Q: What does ωB97M-V/SMD//B3LYP-D4 give for the aqueous cleavage of the Si-O bond of SiF3-OSiH3 (a cluster model of SiO2) by OH⁻ (3 further explicit waters, etchant at 1 mol/L, associative path) (remark: this method missed its lab check; the change with temperature is unreliable)?
A: The Gibbs energy barrier at 80 °C (largest rise from the reactants or any minimum reached first) is 68.8 kJ/mol and the log10 of the Eyring rate per bond in s⁻¹ (80 °C, 1 mol/L of etchant) is 2.7.

Q: What does ωB97M-V/SMD//B3LYP-D4 give for the reaction of HF with Si(OSiH3)2(OCH3)–OSiH3 (model compound for SiO2) that cleaves the Si–O linkage in aqueous solution (3 further explicit waters, etchant at 1 mol/L, associative path) (remark: this method missed its lab check; the change with temperature is unreliable)?
A: The Gibbs energy barrier at 80 °C (largest rise from the reactants or any minimum reached first) is 76.8 kJ/mol and the log10 of the Eyring rate per bond in s⁻¹ (80 °C, 1 mol/L of etchant) is 1.5.

Q: What does ωB97M-V/SMD//B3LYP-D4 give for Si–N bond cleavage by HF together with H3O⁺ in the silicon nitride cluster model Si(NHSiH3)(NH2)2-NHSiH3 in aqueous solution (3 further explicit waters, etchant at 1 mol/L, its parts already together, associative path) (remark: this method missed its lab check; the change with temperature is unreliable; probably overstates the barrier, as another protonated group would leave first; ωB97M-V's Si-N barriers are far below those from measured etch rates)?
A: The Gibbs energy barrier at 80 °C (largest rise from the reactants or any minimum reached first) is 56.9 kJ/mol and the log10 of the Eyring rate per bond in s⁻¹ (80 °C, 1 mol/L of preassociated etchant) is 4.4.

Q: What does ωB97M-V/SMD//B3LYP-D4 give for the aqueous-phase attack of the HF2⁻ ion that cleaves the Si–N bond of Si(NH2)(OH)2-NHSiH3 (a cluster representing silicon nitride) (3 further explicit waters, etchant at 1 mol/L, associative path) (remark: this method missed its lab check; the change with temperature is unreliable; probably overstates the barrier, as another protonated group would leave first; ωB97M-V's Si-N barriers are far below those from measured etch rates)?
A: The Gibbs energy barrier at 80 °C (largest rise from the reactants or any minimum reached first) is 62.6 kJ/mol and the log10 of the Eyring rate per bond in s⁻¹ (80 °C, 1 mol/L of etchant) is 3.6.

Q: What does ωB97M-V/SMD//B3LYP-D4 give for the F⁻-facilitated Si–Si hydrolysis step in aqueous silicon etching (cluster model Si(SiH3)F2-SiH3) (3 further explicit waters, etchant at 1 mol/L, associative path) (remark: this method missed its lab check; the change with temperature is unreliable)?
A: The Gibbs energy barrier at 80 °C (largest rise from the reactants or any minimum reached first, even off the path) is 71.3 kJ/mol and the log10 of the Eyring rate per bond in s⁻¹ (80 °C, 1 mol/L of etchant) is 2.3.

Task: estimate the ωB97M-V/SMD//B3LYP-D4 result for the aqueous cleavage of the Ti-N bond of Ti(OOH)(OH)2-NHTi(OH)3 (a cluster model of titanium nitride in peroxide) by HF (3 further explicit waters, etchant at 1 mol/L, a path on which the metal first binds the new group) (remark: this method missed its lab check; the change with temperature is unreliable; the metal has fewer neighbors than in many solids, so may react far more easily than its film; the metal may hold too few waters; ωB97M-V's barriers on metals are below measured ones; forms with a further bridge, which can be much lower, were left out).
Answer: Gibbs energy barrier at 80 °C (largest rise from the reactants or any minimum reached first) 33.1 kJ/mol and log10 of the Eyring rate per bond in s⁻¹ (80 °C, 1 mol/L of etchant) 8.0

Q: What does ωB97M-V/SMD//B3LYP-D4 give for the aqueous-phase oxidation by the HO2⁻ anion of the Si-Si bond in SiHF-Si on a silicon (100) surface modeled by an edge of a ten-atom silicon cage with H termination (3 further explicit waters, etchant at 1 mol/L, multistep oxidation) (remark: this method missed its lab check; the change with temperature is unreliable)?
A: The Gibbs energy barrier at 80 °C (largest rise from the reactants or any minimum reached first) is 31.6 kJ/mol and the log10 of the Eyring rate per bond in s⁻¹ (80 °C, 1 mol/L of etchant) is 8.2.

Task: estimate the ωB97M-V/SMD//B3LYP-D4 result for ethylenediamine-mediated aqueous Si–N bond hydrolysis in the Si(OH)3-NH2 cluster model of SiN_x (3 further explicit waters, etchant at 1 mol/L, associative path) (remark: this method missed its lab check; the change with temperature is unreliable; ωB97M-V's Si-N barriers are far below those from measured etch rates).
Answer: Gibbs energy barrier at 80 °C (largest rise from the reactants or any minimum reached first) 52.3 kJ/mol and log10 of the Eyring rate per bond in s⁻¹ (80 °C, 1 mol/L of etchant) 5.1

Q: What does ωB97M-V/SMD//B3LYP-D4 give for the aqueous cleavage of the Sn-O bond of Sn(OH)3-OGa(OH)2(H2O) (a cluster model of an oxide of In, Ga, Zn or Sn, such as IGZO or ITO) by H3PO4 (3 further explicit waters, etchant at 1 mol/L, a path on which the metal first binds the new group) (remark: this method missed its lab check; the change with temperature is unreliable; rough, as its top isn't a saddle; the metal has fewer neighbors than in many solids, so may react far more easily than its film; the metal may hold too few waters; ωB97M-V's barriers on metals are below measured ones; forms with a further bridge, which can be much lower, were left out)?
A: The Gibbs energy barrier at 80 °C (largest rise from the reactants or any minimum reached first) is 61.8 kJ/mol, the log10 of the Eyring rate per bond in s⁻¹ (80 °C, 1 mol/L of etchant) is 3.7, the Gibbs energy barrier at 160 °C (largest rise from the reactants or any minimum reached first) is 63.7 kJ/mol and the log10 of the Eyring rate per bond in s⁻¹ (160 °C, 1 mol/L of etchant) is 5.3.

Q: What does ωB97M-V/SMD//B3LYP-D4 give for F⁻-mediated splitting of Si(NH2)3-NHCH3 (SiCN model cluster) at its Si–N bond under aqueous conditions (3 further explicit waters, etchant at 1 mol/L, associative path) (remark: this method missed its lab check; the change with temperature is unreliable; ωB97M-V's Si-N barriers are far below those from measured etch rates)?
A: The Gibbs energy barrier at 80 °C (largest rise from the reactants or any minimum reached first) is 85.9 kJ/mol and the log10 of the Eyring rate per bond in s⁻¹ (80 °C, 1 mol/L of etchant) is 0.2.

Q: What does ωB97M-V/SMD//B3LYP-D4 give for Mo-O bond breaking by acid hydrolysis (H3O⁺, aqueous) in the MoO2(OH)-OMoO2OH cluster model of MoO3 (3 further explicit waters, etchant at 1 mol/L, hydrolysis) (remark: this method missed its lab check; the change with temperature is unreliable; rough, as its top isn't a saddle; probably too high, as the hydronium must stay beside the bond; the metal has fewer neighbors than in many solids, so may react far more easily than its film; the metal may hold too few waters; ωB97M-V's barriers on metals are below measured ones; forms with a further bridge, which can be much lower, were left out)?
A: The Gibbs energy barrier at 80 °C (largest rise from the reactants or any minimum reached first) is 72.4 kJ/mol, the log10 of the Eyring rate per bond in s⁻¹ (80 °C, 1 mol/L of etchant) is 2.2, the Gibbs energy barrier at 160 °C (largest rise from the reactants or any minimum reached first) is 90.7 kJ/mol and the log10 of the Eyring rate per bond in s⁻¹ (160 °C, 1 mol/L of etchant) is 2.0.

Q: What does ωB97M-V/SMD//B3LYP-D4 give for the Si-O bond-breaking step in wet etching of low-k OSG (modeled by the Si(CH3)2F-OSiH3 cluster) by aqueous F⁻ (3 further explicit waters, etchant at 1 mol/L, associative path) (remark: this method missed its lab check; the change with temperature is unreliable)?
A: The Gibbs energy barrier at 80 °C (largest rise from the reactants or any minimum reached first) is 82.9 kJ/mol and the log10 of the Eyring rate per bond in s⁻¹ (80 °C, 1 mol/L of etchant) is 0.6.

Q: What does ωB97M-V/SMD//B3LYP-D4 give for the aqueous cleavage of the Si-H bond of Si(SiH3)(NH2)(OH)-H (a cluster model of silicon with nitrogen) by F⁻ (3 further explicit waters, etchant at 1 mol/L, associative path) (remark: this method missed its lab check; the change with temperature is unreliable)?
A: The Gibbs energy barrier at 80 °C (largest rise from the reactants or any minimum reached first) is 79.3 kJ/mol and the log10 of the Eyring rate per bond in s⁻¹ (80 °C, 1 mol/L of etchant) is 1.1.

Q: What does ωB97M-V/SMD//B3LYP-D4 give for the aqueous oxidation of the Ge-Si bond of GeH-Si at a corner of a ten-atom cage cut from silicon and capped with H, as on a (111) face, with Si elsewhere (a cluster model of SiGe) by H2O2 (3 further explicit waters, etchant at 1 mol/L, multistep oxidation) (remark: this method missed its lab check; the change with temperature is unreliable; ωB97M-V's barriers for Ge and SiGe are far above those from measured etch rates)?
A: The Gibbs energy barrier at 80 °C (largest rise from the reactants or any minimum reached first) is 136.9 kJ/mol and the log10 of the Eyring rate per bond in s⁻¹ (80 °C, 1 mol/L of etchant) is -7.4.

Task: estimate the ωB97M-V/SMD//B3LYP-D4 result for Si-C bond breaking by aqueous F⁻ etchant on SiC or SiCO (both represented by the Si(OH)3-CH2SiH3 cluster) (6 further explicit waters, etchant at 1 mol/L, associative path) (remark: this method missed its lab check; the change with temperature is unreliable).
Answer: Gibbs energy barrier at 80 °C (largest rise from the reactants or any minimum reached first) 139.9 kJ/mol and log10 of the Eyring rate per bond in s⁻¹ (80 °C, 1 mol/L of etchant) -7.8

Q: What does ωB97M-V/SMD//B3LYP-D4 give for the aqueous cleavage of the Si-O bond of SiH2(OSiH3)-OSiH3 (a cluster model of hydrogen silsesquioxane) by acid hydrolysis with H3O⁺ (3 further explicit waters, etchant at 1 mol/L, associative path) (remark: this method missed its lab check; the change with temperature is unreliable; probably too high, as the hydronium must stay beside the bond)?
A: The Gibbs energy barrier at 80 °C (largest rise from the reactants or any minimum reached first) is 92.1 kJ/mol, the log10 of the Eyring rate per bond in s⁻¹ (80 °C, 1 mol/L of etchant) is -0.8, the Gibbs energy barrier at 160 °C (largest rise from the reactants or any minimum reached first) is 108.0 kJ/mol and the log10 of the Eyring rate per bond in s⁻¹ (160 °C, 1 mol/L of etchant) is -0.1.

Q: What does ωB97M-V/SMD//B3LYP-D4 give for the aqueous cleavage of the B-N bond of B(OH)2-NHBH2 (a cluster model of boron nitride) by water (helped by H3PO4) (3 further explicit waters, etchant at 1 mol/L, associative path) (remark: this method missed its lab check; the change with temperature is unreliable)?
A: The Gibbs energy barrier at 80 °C (largest rise from the reactants or any minimum reached first) is 95.9 kJ/mol, the log10 of the Eyring rate per bond in s⁻¹ (80 °C, 1 mol/L of etchant) is -1.3, the Gibbs energy barrier at 160 °C (largest rise from the reactants or any minimum reached first) is 111.4 kJ/mol and the log10 of the Eyring rate per bond in s⁻¹ (160 °C, 1 mol/L of etchant) is -0.5.

Q: What does ωB97M-V/SMD//B3LYP-D4 give for the aqueous cleavage of the Si-O bond of Si(C2H5)(OH)2-OSiH3 (a cluster model of a low-k film or a silane's monolayer) by water (3 further explicit waters, in pure water, associative path) (remark: this method missed its lab check; the change with temperature is unreliable)?
A: The Gibbs energy barrier at 80 °C (largest rise from the reactants or any minimum reached first) is 122.0 kJ/mol, the log10 of the Eyring rate per bond in s⁻¹ (80 °C, in pure water) is -5.2, the Gibbs energy barrier at 160 °C (largest rise from the reactants or any minimum reached first) is 138.4 kJ/mol and the log10 of the Eyring rate per bond in s⁻¹ (160 °C, in pure water) is -3.7.

Q: What does ωB97M-V/SMD//B3LYP-D4 give for the aqueous cleavage of the Sc-O bond of Sc(OH)2(H2O)-OSc(OH)2(H2O) (a cluster model of Sc2O3) by HCl (3 further explicit waters, etchant at 1 mol/L, its parts already together, a path on which the metal first binds the new group) (remark: this method missed its lab check; the change with temperature is unreliable; the metal has fewer neighbors than in many solids, so may react far more easily than its film; the metal may hold too few waters; ωB97M-V's barriers on metals are below measured ones; forms with a further bridge, which can be much lower, were left out)?
A: The Gibbs energy barrier at 80 °C (largest rise from the reactants or any minimum reached first) is 72.6 kJ/mol and the log10 of the Eyring rate per bond in s⁻¹ (80 °C, 1 mol/L of preassociated etchant) is 2.1.

Q: What does ωB97M-V/SMD//B3LYP-D4 give for the breaking of the Si–N bond by aqueous H3PO4 in a Si(OSiH3)2(NH2)-NHSiH3 cluster representing silicon oxynitride (3 further explicit waters, etchant at 1 mol/L, associative path) (remark: this method missed its lab check; the change with temperature is unreliable; probably overstates the barrier, as another protonated group would leave first; ωB97M-V's Si-N barriers are far below those from measured etch rates)?
A: The Gibbs energy barrier at 80 °C (largest rise from the reactants or any minimum reached first) is 36.5 kJ/mol, the log10 of the Eyring rate per bond in s⁻¹ (80 °C, 1 mol/L of etchant) is 7.5, the Gibbs energy barrier at 160 °C (largest rise from the reactants or any minimum reached first) is 54.9 kJ/mol and the log10 of the Eyring rate per bond in s⁻¹ (160 °C, 1 mol/L of etchant) is 6.3.

Task: estimate the ωB97M-V/SMD//B3LYP-D4 result for the aqueous cleavage of the Si-H bond of Si(BH3⁻)(SiH3)(OH)-H (a cluster model of silicon with boron) by OH⁻ (3 further explicit waters, etchant at 1 mol/L, associative path) (remark: this method missed its lab check; the change with temperature is unreliable; continuum solvation is poor at so high a charge).
Answer: Gibbs energy barrier at 80 °C (largest rise from the reactants or any minimum reached first) 86.8 kJ/mol and log10 of the Eyring rate per bond in s⁻¹ (80 °C, 1 mol/L of etchant) 0.0

Task: estimate the ωB97M-V/SMD//B3LYP-D4 result for the aqueous etch step in which water, assisted by HF, cleaves the Si-Si bond of the Si cluster model SiH(SiH3)2-SiH3 (3 further explicit waters, etchant at 1 mol/L, direct path with no adduct) (remark: this method missed its lab check; the change with temperature is unreliable).
Answer: Gibbs energy barrier at 80 °C (largest rise from the reactants or any minimum reached first) 163.9 kJ/mol and log10 of the Eyring rate per bond in s⁻¹ (80 °C, 1 mol/L of etchant) -11.4

Task: estimate the ωB97M-V/SMD//B3LYP-D4 result for the aqueous cleavage of the Si-N bond of SiH3-NHSiH3 (a cluster model of hydrogen-rich nitride or polysilazane) by water (3 further explicit waters, in pure water, associative path) (remark: this method missed its lab check; the change with temperature is unreliable; ωB97M-V's Si-N barriers are far below those from measured etch rates).
Answer: Gibbs energy barrier at 80 °C (largest rise from the reactants or any minimum reached first) 107.8 kJ/mol, log10 of the Eyring rate per bond in s⁻¹ (80 °C, in pure water) -3.1, Gibbs energy barrier at 160 °C (largest rise from the reactants or any minimum reached first) 120.4 kJ/mol and log10 of the Eyring rate per bond in s⁻¹ (160 °C, in pure water) -1.6

Q: What does ωB97M-V/SMD//B3LYP-D4 give for the aqueous Si(SiH3)3–F + H3O⁺ acid hydrolysis reaction (Si–F cleavage, cluster model of Si following a halogen etch) (no further explicit waters, etchant at 1 mol/L, direct path with no adduct) (remark: this method missed its lab check; the change with temperature is unreliable; with so few waters the separated reactants lie too high, so the etchant seems too reactive)?
A: The Gibbs energy barrier at 80 °C (largest rise from the reactants or any minimum reached first) is 188.7 kJ/mol, the log10 of the Eyring rate per bond in s⁻¹ (80 °C, 1 mol/L of etchant) is -15.0, the Gibbs energy barrier at 160 °C (largest rise from the reactants or any minimum reached first) is 197.9 kJ/mol and the log10 of the Eyring rate per bond in s⁻¹ (160 °C, 1 mol/L of etchant) is -10.9.